First-principles data

At the PBEsol on HSE06 geometries level, an O vacancy (charge +2; 0.7 Å into the amorphous In3GaZn2O8 from the interface; nearest its centre are O at 1.9 Å, O at 2.3 Å and Hf at 2.3 Å) in a stack of a-HfO₂/a-In₃GaZn₂O₈ stack (remark: atoms' shifts narrowly missed their lab check; one small model of the interface) shows an initial-state In 3d binding-energy shift caused by the defect (one atom 2.5 Å from the defect's centre, the higher in value of 2 sorts there) of 0.55 eV, an initial-state O 1s binding-energy shift caused by the defect (one atom 2.8 Å from the defect's centre, the lower in value of 2 sorts there) of 0.45 eV, an initial-state O 1s binding-energy shift caused by the defect (one atom 2.8 Å from the defect's centre, the higher in value of 2 sorts there) of 0.54 eV, an initial-state O 1s binding-energy shift caused by the defect (one atom 3.0 Å from the defect's centre) of 0.31 eV, an initial-state O 1s binding-energy shift caused by the defect (one atom 3.1 Å from the defect's centre) of 0.37 eV and an initial-state O 1s binding-energy shift caused by the defect (mean over 2 atoms 3.2 Å from the defect's centre) of 0.24 eV.

At the DFT (PBEsol) level, the band of the C-O stretch of CO bonded to three Rh (one mode per cell) at the reacting site after the step Ni(CO)4 → Ni(CO)3* + CO* on bare Rh(111) (1.0 nm² cell) (remark: such values missed their lab check in r2SCAN+rVV10; the product may have lower forms) shows a harmonic wavenumber of 1740 cm-1.

At the r2SCAN on r2SCAN+rVV10 geometries level, a surface Al atom (bonded to 6 Al, and to 2 Co of the adsorbate; 0.7 Å above the adsorbate-free surface's top heavy atom) beside the adsorbed product of the step CCTBA → CO* + C11H10Co2O5* (CCTBA dissociates at its Co-C bond) on pristine Al(111) (adsorbate coverage of 0.91 per nm²) (remark: the product may have lower forms) shows a Bader charge of Al (ground state) of 0.39 e and a Bader charge of Al (with the core hole, counting its charge) of -0.78 e.

At the rev-vdW-DF2 level, solid La(C12H22NO2)3 (C12H22NO2 has SMILES CCC(C=C([O-])C(C)(C)C)=NCCOC) (P1̄ molecular solid, 2 f.u. in each primitive cell, hypothetical packing borrowed from the analogous neodymium compound) shows a mean La-O bond length of 2.526 Å, a mean La-N bond length of 2.641 Å, a shortest intermolecular H-H contact of 1.91 Å, a shortest intermolecular C-H contact of 2.67 Å, a shortest intermolecular O-H contact of 2.58 Å and a shortest intermolecular La-C contact of 4.07 Å.

According to optB88-vdW//rev-vdW-DF2, SiH4 adsorbed on Si-terminated PtSi(011) (axes b < a < c) precovered with 3.8 CH2CHCH2 per nm² (lateral cell area: 1.58 nm²) (remark: the same calculation in rev-vdW-DF2 missed its lab check on clean surfaces) has an adsorption energy (negative if bound) of -0.37 eV and a change in adsorption energy from the clean surface (positive if weaker) of -0.09 eV.

At the r2SCAN ΔSCF level, an O atom (neighbours Zn at 2.00 Å (which has 4 O), Zn at 2.06 Å (5 O), Zn at 2.06 Å (4 O), In at 2.14 Å (5 O); 3.92 Å from the defect) at an O vacancy holding one H (charge +1; as H on metal; the missing O was bonded to 1 In and 2 Zn; nearest metals Zn at 1.9 Å, Zn at 2.0 Å, In at 2.3 Å, Zn at 2.8 Å and Zn at 3.1 Å) in amorphous indium gallium zinc oxide with an atomic ratio of In:Ga:Zn = 5:1:6 (remark: not checked against measurements; a learned potential made the glass; includes a lasting rearrangement of the glass; without the cell's charged background, about 0.2 eV higher per unit of positive charge) shows a core-level O 1s binding-energy shift (relative to its element's mean in the defect-free film) of -0.52 eV.

According to PBEsol + Landauer transport, Sc at the Σ9 (221)[1-10] symmetric tilt grain boundary in bcc Mo (substituting for Mo, 1.12 solute atoms per nm²) (remark: the same calculation in r2SCAN missed its lab check on pure metals' clean boundaries; may not be converged) has a specific resistance added to the clean boundary's of -0.020 fΩ m², a specific resistance of 0.826 fΩ m², a mean electron reflection probability of 50.6 % and a Landauer conductance per area of 0.6124 ×10¹⁵ S/m².

According to r2SCAN-D4//ωB97X-D3(BJ), the gas-phase abstraction Ru(Me-amd)2(CO)2 + OH → Ru(CH3NC(CH3)NCH2)(Me-amd)(CO)2 + H2O (Me-amd: N,N'-dimethylacetamidinate) (remark: the same calculation in ωB97M-V missed its lab check on transition metals' reaction enthalpies) has a reaction enthalpy at 298 K of -145.1 kJ/mol.

According to r2SCAN + Landauer transport, Ta substituting for Al at the Σ5 (310)[001] symmetric tilt grain boundary in θ-CuAl2 (2.2 solute atoms per nm²) (remark: this method missed its lab check on pure metals' clean boundaries; may include another fault beside the boundary; may not be converged) has a specific resistance added to the clean boundary's of 0.383 fΩ m², a specific resistance of 0.885 fΩ m², a mean electron reflection probability of 45.0 % and a Landauer conductance per area of 0.5084 ×10¹⁵ S/m².

According to DD-PBE0 on r2SCAN geometries, interstitially incorporated Sr in amorphous La₂O₃ (midgap Fermi level) (remark: not checked against measurements; a learned potential made the glass; this method may prefer other sites) has a most stable charge state of 2 e.

At the r2SCAN+rVV10 with HSE06 band edges level, Sb on S's site in Ge4SeS3 (P-1) (an ordered alloy, on the 2i site with 3 Ge neighbours at a mean 2.44 Å, with the pure elements as reservoirs) (remark: not checked against measurements) shows a formation energy with Fermi level in mid gap of 1.56 eV and a most stable charge with Fermi level in mid gap of -1 e.

At the ωB97M-V/SMD//B3LYP-D4 level, the aqueous cleavage of the Sn-O bond of SnF3-OSi(OH)3 (a cluster model of a silicate of Sn) by OH⁻ (3 further explicit waters, etchant at 1 mol/L, hydrolysis) (remark: this method missed its lab check; the metal has fewer neighbors than in many solids, so may react far more easily than its film; the metal may hold too few waters; ωB97M-V's barriers on metals are below measured ones; forms with a further bridge, which can be much lower, were left out) shows a gas-phase electronic part of the Gibbs energy barrier at 25 °C of 3.5 kJ/mol, a continuum solvation part of the Gibbs energy barrier at 25 °C of 52.2 kJ/mol, a zero-point part of the Gibbs energy barrier at 25 °C of -2.0 kJ/mol, a thermal enthalpy part of the Gibbs energy barrier at 25 °C of -1.2 kJ/mol and an entropic (-TΔS) part of the Gibbs energy barrier at 25 °C of 0.6 kJ/mol.

At the r2SCAN+rVV10 level, 4-hydroxypent-3-en-2-one adsorbed on the bare Ag(111) surface (molecular adsorbate, areal density 0.87 nm⁻²) (remark: this method missed its lab check) shows an adsorption energy (negative if bound) of -0.80 eV.

According to hybrid DFT (HSE06), the point defect Nb(Al) in ordered Ga₀.₈₇₅Al₀.₁₂₅As (F4̄3m, cubic) (atomically ordered alloy) (remark: spin-orbit coupling matters here, and is left out; less sure for a partly filled d or f shell) has a transition level above valence band (+1/0) of 0.32 eV and a transition level below conduction band (+1/0) of 1.17 eV.

At the ωB97M-V//ωB97X-D3(BJ) (ωB97X-V for some structures) level, the gas-phase ligand exchange Ru(acac)2(CO)2 + BH3 → RuH(acac)(CO)2 + BH2OC(CH3)(CHC(CH3)(O)) (acac: acetylacetonate) shows a Eckart tunneling factor at the highest transition state (100 °C) of 1, a Eckart tunneling factor at the highest transition state (200 °C) of 1, a Eckart tunneling factor at the highest transition state (300 °C) of 1 and a Eckart tunneling factor at the highest transition state (400 °C) of 1.

At the DD-PBE0 on HSE06 geometries level, Ag on Ti's site in tetragonal SrTiO3 (I4/mcm) (charge -2, spin 1/2, about Ci symmetry, nucleus: Ag with 6 O at 2.07 to 2.24 Å, part of the defect and with the most spin) (remark: transition-metal guests' couplings missed their lab check; some of the distortion may be the host's own; the orbital term is left out, and may be large) shows an isotropic ¹⁰⁷Ag hyperfine coupling a of 79.2 MHz and an axial ¹⁰⁷Ag hyperfine coupling b (A∥ = a + 2b) of -32.8 MHz.